Simulation summary

According to transition-state theory on r2SCAN+rVV10, the reaction Ni(CO)4 → Ni(CO)3* + CO (neutral ligand's displacement) on hydroxylated monoclinic HfO2(-111) with 2.3 terminal and 2.3 bridging OH/nm² (cell cross-section 1.31 nm² parallel to the surface) (remark: not checked against measurements) has a log10 of the rate coefficient in s⁻¹ for crossing the barrier out of the adsorbed state at 300 °C of 3.6 and a log10 of the rate coefficient in s⁻¹ for crossing the barrier out of the adsorbed state at 400 °C of 5.0.